Calculated properties

| Crystal | Space group | Case | Method | Result |
|---|---|---|---|---|
| ordered Mg0.5Cd0.5SiP2 | I-4 | +1.2% biaxial strain in the (001) plane | HSE06 | strain component in the direction normal to (001) -1.583 % |
| LiGaSSe | I212121 | - | r2SCAN | harmonic mean of the directional hole effective masses 0.576 m₀; highest Gamma-point phonon wavenumber of the calculated cell 361.0 cm^-1 |
| RbF2 | I4/mmm | - | HSE06 | calculated energy gap 0.00 eV |
| La2InTe | P4/mmm | - | PBEsol | wavenumber of the lowest-lying optical phonon at the Brillouin zone centre (negative if imaginary) 49.18 cm^-1 |
| VOCl2Br | C2/m | - | DD-RSH-CAM | calculated lowest direct band-gap energy E_dir 2.264 eV |
| Mg5ZnTe6 | P-31m | +2% uniaxial strain along [0001], other dimensions held | SG4 | strain-induced change in total energy 2.957 meV/atom; tension-positive uniaxial stress 1.818 GPa |
| TiVC2 | P3m1 | on the lattice of TiSiC2 | PBEsol | mean distance to the closest neighbouring atom 1.916 angstrom; ⟨d⟩ from the V site to its 4 NNs 1.918 angstrom |
| ordered GaTe0.25S0.75 | P3m1 | -2.25% biaxial strain in the (0001) plane | r2SCAN+D3(BJ) | average volume per atom 22.9 Å³/atom |